4H-SiC (space group P6<sub>3</sub>mc), F-on-C substitution, 4H crystal, -1 charged defects at 1E20 cm^-3, F relaxes away from the C h-site, no scattering by free electrons or holes | HSE06 (partly with r2SCAN force constants) + T-matrix and Boltzmann transport (remark: the same calculation in r2SCAN missed its lab check on dopants that give free carriers; from a small supercell, whose images affect the defect strongly) | mean phonon-defect scattering rate τ⁻¹ at 2 THz from the mass perturbation V<sub>M</sub> alone: 0.0044 ns⁻¹ | mean phonon-defect scattering rate τ⁻¹ at 3 THz from the mass perturbation V<sub>M</sub> alone: 0.023 ns⁻¹ | mean phonon-defect scattering rate τ⁻¹ at 4 THz from the mass perturbation V<sub>M</sub> alone: 0.075 ns⁻¹ | mean phonon-defect scattering rate τ⁻¹ at 6 THz from the mass perturbation V<sub>M</sub> alone: 0.44 ns⁻¹ | mean phonon-defect scattering rate τ⁻¹ at 8 THz from the mass perturbation V<sub>M</sub> alone: 2.5 ns⁻¹ | mean phonon-defect scattering rate τ⁻¹ at 12 THz from the mass perturbation V<sub>M</sub> alone: 2.6 ns⁻¹
beta-Ga2O3 (space group C2/m), Zr on Ga's site, octahedral Ga site, charge +1, no free-carrier scattering, 1e20 defects/cm³ | HSE06 (partly with r2SCAN force constants) + T-matrix and Boltzmann transport (remark: the same calculation in r2SCAN missed its lab check on dopants that give free carriers; the longest shear waves are probably too slow) | mean phonon-defect scattering rate τ⁻¹ at 1 THz from the mass perturbation V<sub>M</sub> alone: 0.0078 ns⁻¹
GaInZnO<sub>4</sub> (space group R3m), Ge-on-In substitution, ordered approximant, net defect charge +1 e, 1×10²⁶ defects/m³, e-ph scattering omitted | PBEsol (partly with r2SCAN force constants) + T-matrix and Boltzmann transport (remark: the same calculation in r2SCAN missed its lab check on dopants that give free carriers; the real, disordered material conducts heat much less well) | mean phonon-defect scattering rate τ⁻¹ at 0.5 THz from the mass perturbation V<sub>M</sub> alone: 0.0022 ns⁻¹ | mean phonon-defect scattering rate τ⁻¹ at 1 THz from the mass perturbation V<sub>M</sub> alone: 0.034 ns⁻¹ | mean phonon-defect scattering rate τ⁻¹ at 1.5 THz from the mass perturbation V<sub>M</sub> alone: 0.19 ns⁻¹ | mean phonon-defect scattering rate τ⁻¹ at 2 THz from the mass perturbation V<sub>M</sub> alone: 0.48 ns⁻¹ | mean phonon-defect scattering rate τ⁻¹ at 3 THz from the mass perturbation V<sub>M</sub> alone: 11 ns⁻¹ | mean phonon-defect scattering rate τ⁻¹ at 4 THz from the mass perturbation V<sub>M</sub> alone: 12 ns⁻¹
MgO (space group Fm-3m), Hf-on-Mg substitution, charge state +2, free-carrier scattering neglected, defect concentration 1 × 10²⁰ cm⁻³ | r2SCAN + T-matrix and Boltzmann transport (remark: this method missed its lab check on dopants that give free carriers) | mean phonon-defect scattering rate τ⁻¹ at 2 THz from the mass perturbation V<sub>M</sub> alone: 8.5 ns⁻¹ | mean phonon-defect scattering rate τ⁻¹ at 3 THz from the mass perturbation V<sub>M</sub> alone: 320 ns⁻¹ | mean phonon-defect scattering rate τ⁻¹ at 4 THz from the mass perturbation V<sub>M</sub> alone: 230 ns⁻¹ | mean phonon-defect scattering rate τ⁻¹ at 6 THz from the mass perturbation V<sub>M</sub> alone: 48 ns⁻¹ | mean phonon-defect scattering rate τ⁻¹ at 8 THz from the mass perturbation V<sub>M</sub> alone: 27 ns⁻¹ | mean phonon-defect scattering rate τ⁻¹ at 12 THz from the mass perturbation V<sub>M</sub> alone: 22 ns⁻¹
C (space group Fd-3m), I substitutional, charge state +1, free-carrier scattering neglected, defect concentration 1 × 10²⁰ cm⁻³ | r2SCAN + T-matrix and Boltzmann transport (remark: this method missed its lab check on dopants that give free carriers) | mean phonon-defect scattering rate τ⁻¹ at 4 THz from the mass perturbation V<sub>M</sub> alone: 7.6 ns⁻¹ | mean phonon-defect scattering rate τ⁻¹ at 6 THz from the mass perturbation V<sub>M</sub> alone: 160 ns⁻¹ | mean phonon-defect scattering rate τ⁻¹ at 8 THz from the mass perturbation V<sub>M</sub> alone: 820 ns⁻¹ | mean phonon-defect scattering rate τ⁻¹ at 12 THz from the mass perturbation V<sub>M</sub> alone: 99 ns⁻¹ | mean phonon-defect scattering rate τ⁻¹ at 16 THz from the mass perturbation V<sub>M</sub> alone: 59 ns⁻¹ | mean phonon-defect scattering rate τ⁻¹ at 24 THz from the mass perturbation V<sub>M</sub> alone: 76 ns⁻¹
zinc-blende InP (space group F-43m), Mo on In's site, charge +1, 2 unpaired electrons, no free-carrier scattering, 1e20 defects/cm³ | HSE06 (partly with r2SCAN force constants) + T-matrix and Boltzmann transport (remark: the same calculation in r2SCAN missed its lab check on dopants that give free carriers; leaves out scattering by the defect's spin or reorientation) | mean phonon-defect scattering rate τ⁻¹ at 0.5 THz from the mass perturbation V<sub>M</sub> alone: 0.0012 ns⁻¹ | mean phonon-defect scattering rate τ⁻¹ at 1 THz from the mass perturbation V<sub>M</sub> alone: 0.026 ns⁻¹ | mean phonon-defect scattering rate τ⁻¹ at 1.5 THz from the mass perturbation V<sub>M</sub> alone: 0.24 ns⁻¹ | mean phonon-defect scattering rate τ⁻¹ at 2 THz from the mass perturbation V<sub>M</sub> alone: 2.1 ns⁻¹ | mean phonon-defect scattering rate τ⁻¹ at 3 THz from the mass perturbation V<sub>M</sub> alone: 5.7 ns⁻¹
sapphire (Al<sub>2</sub>O<sub>3</sub>), vanadium-on-Al substitution, q = -1, S = 3/2, without phonon–carrier scattering, n<sub>def</sub> = 1×10²⁰ cm⁻³ | r2SCAN + T-matrix and Boltzmann transport (remark: this method missed its lab check on dopants that give free carriers; leaves out scattering by the defect's spin or reorientation) | mean phonon-defect scattering rate τ⁻¹ at 2 THz from the mass perturbation V<sub>M</sub> alone: 0.060 ns⁻¹ | mean phonon-defect scattering rate τ⁻¹ at 3 THz from the mass perturbation V<sub>M</sub> alone: 0.37 ns⁻¹ | mean phonon-defect scattering rate τ⁻¹ at 4 THz from the mass perturbation V<sub>M</sub> alone: 1.5 ns⁻¹ | mean phonon-defect scattering rate τ⁻¹ at 6 THz from the mass perturbation V<sub>M</sub> alone: 22 ns⁻¹ | mean phonon-defect scattering rate τ⁻¹ at 8 THz from the mass perturbation V<sub>M</sub> alone: 60 ns⁻¹ | mean phonon-defect scattering rate τ⁻¹ at 12 THz from the mass perturbation V<sub>M</sub> alone: 30 ns⁻¹
wurtzite ZnO (space group P63mc), As on Zn's site, charge +3, no free-carrier scattering, 1e20 defects/cm³ | r2SCAN + T-matrix and Boltzmann transport (remark: this method missed its lab check on dopants that give free carriers; the longest shear waves are probably too slow) | mean phonon-defect scattering rate τ⁻¹ at 0.5 THz from the mass perturbation V<sub>M</sub> alone: 0.00027 ns⁻¹ | mean phonon-defect scattering rate τ⁻¹ at 1 THz from the mass perturbation V<sub>M</sub> alone: 0.0041 ns⁻¹
diamond cubic Si (space group Fd-3m), Zn on Si's site, neutral, 2 unpaired electrons, 1e20 defects/cm³ | r2SCAN + T-matrix and Boltzmann transport (remark: this method missed its lab check; leaves out scattering by the defect's spin or reorientation; rough, as its electronic state depends on the k-points; sensitive to a small gap between the defect's levels) | mean phonon-defect scattering rate τ⁻¹ at 1 THz from the mass perturbation V<sub>M</sub> alone: 0.050 ns⁻¹ | mean phonon-defect scattering rate τ⁻¹ at 1.5 THz from the mass perturbation V<sub>M</sub> alone: 0.29 ns⁻¹ | mean phonon-defect scattering rate τ⁻¹ at 2 THz from the mass perturbation V<sub>M</sub> alone: 1.2 ns⁻¹ | mean phonon-defect scattering rate τ⁻¹ at 3 THz from the mass perturbation V<sub>M</sub> alone: 20 ns⁻¹ | mean phonon-defect scattering rate τ⁻¹ at 4 THz from the mass perturbation V<sub>M</sub> alone: 67 ns⁻¹ | mean phonon-defect scattering rate τ⁻¹ at 6 THz from the mass perturbation V<sub>M</sub> alone: 33 ns⁻¹
wurtzite AlN (space group P63mc), As on Al's site, charge +2, no free-carrier scattering, 1e20 defects/cm³ | r2SCAN + T-matrix and Boltzmann transport (remark: this method missed its lab check on dopants that give free carriers) | mean phonon-defect scattering rate τ⁻¹ at 2 THz from the mass perturbation V<sub>M</sub> alone: 0.43 ns⁻¹ | mean phonon-defect scattering rate τ⁻¹ at 3 THz from the mass perturbation V<sub>M</sub> alone: 2.9 ns⁻¹ | mean phonon-defect scattering rate τ⁻¹ at 4 THz from the mass perturbation V<sub>M</sub> alone: 15 ns⁻¹ | mean phonon-defect scattering rate τ⁻¹ at 6 THz from the mass perturbation V<sub>M</sub> alone: 180 ns⁻¹ | mean phonon-defect scattering rate τ⁻¹ at 8 THz from the mass perturbation V<sub>M</sub> alone: 60 ns⁻¹ | mean phonon-defect scattering rate τ⁻¹ at 12 THz from the mass perturbation V<sub>M</sub> alone: 56 ns⁻¹
cubic BAs (space group F-43m), F on As's site, neutral, F relaxed off the site, 1e20 defects/cm³ | HSE06 (partly with r2SCAN force constants) + T-matrix and Boltzmann transport (remark: the same calculation in r2SCAN missed its lab check; from a small supercell, whose images affect the defect strongly) | mean phonon-defect scattering rate τ⁻¹ at 1.5 THz from the mass perturbation V<sub>M</sub> alone: 0.11 ns⁻¹ | mean phonon-defect scattering rate τ⁻¹ at 2 THz from the mass perturbation V<sub>M</sub> alone: 0.35 ns⁻¹ | mean phonon-defect scattering rate τ⁻¹ at 3 THz from the mass perturbation V<sub>M</sub> alone: 1.7 ns⁻¹ | mean phonon-defect scattering rate τ⁻¹ at 4 THz from the mass perturbation V<sub>M</sub> alone: 5.8 ns⁻¹ | mean phonon-defect scattering rate τ⁻¹ at 6 THz from the mass perturbation V<sub>M</sub> alone: 35 ns⁻¹ | mean phonon-defect scattering rate τ⁻¹ at 8 THz from the mass perturbation V<sub>M</sub> alone: 62 ns⁻¹
zinc-blende GaAs, Mn-on-Ga substitution, q = -1, S = 5/2, without phonon–carrier scattering, n<sub>def</sub> = 1×10²⁰ cm⁻³ | r2SCAN + T-matrix and Boltzmann transport (remark: this method missed its lab check on dopants that give free carriers; leaves out scattering by the defect's spin or reorientation) | mean phonon-defect scattering rate τ⁻¹ at 0.5 THz from the mass perturbation V<sub>M</sub> alone: 0.00049 ns⁻¹ | mean phonon-defect scattering rate τ⁻¹ at 1 THz from the mass perturbation V<sub>M</sub> alone: 0.0095 ns⁻¹ | mean phonon-defect scattering rate τ⁻¹ at 1.5 THz from the mass perturbation V<sub>M</sub> alone: 0.071 ns⁻¹ | mean phonon-defect scattering rate τ⁻¹ at 2 THz from the mass perturbation V<sub>M</sub> alone: 0.53 ns⁻¹ | mean phonon-defect scattering rate τ⁻¹ at 3 THz from the mass perturbation V<sub>M</sub> alone: 2.4 ns⁻¹ | mean phonon-defect scattering rate τ⁻¹ at 4 THz from the mass perturbation V<sub>M</sub> alone: 0.37 ns⁻¹
zinc-blende GeSi, Cr-on-Ge substitution, ordered structure, neutral charge state, 2 unpaired electrons, defect concentration 1×10²⁰ cm⁻³ | HSE06 (partly with r2SCAN force constants) + T-matrix and Boltzmann transport (remark: the same calculation in r2SCAN missed its lab check; leaves out scattering by the defect's spin or reorientation; from a small supercell, whose images affect the defect strongly; the real, disordered material conducts heat much less well) | mean phonon-defect scattering rate τ⁻¹ at 0.5 THz from the mass perturbation V<sub>M</sub> alone: 0.00076 ns⁻¹ | mean phonon-defect scattering rate τ⁻¹ at 1 THz from the mass perturbation V<sub>M</sub> alone: 0.013 ns⁻¹ | mean phonon-defect scattering rate τ⁻¹ at 1.5 THz from the mass perturbation V<sub>M</sub> alone: 0.071 ns⁻¹ | mean phonon-defect scattering rate τ⁻¹ at 2 THz from the mass perturbation V<sub>M</sub> alone: 0.28 ns⁻¹ | mean phonon-defect scattering rate τ⁻¹ at 3 THz from the mass perturbation V<sub>M</sub> alone: 3.6 ns⁻¹ | mean phonon-defect scattering rate τ⁻¹ at 4 THz from the mass perturbation V<sub>M</sub> alone: 10 ns⁻¹